Simulation summary

## gas-phase ion-pair formation e⁻ + RhH(chd) → RhH⁻ + chd⁺ + e⁻, chd: 1,3-cyclohexadiene
B2GP-PLYP-D3(BJ)//ωB97X-D3(BJ) results
remark: not checked against measurements; the double hybrid and the other functionals disagree; spin-contaminated
thermochemical threshold energy at 0 K: 9.86 eV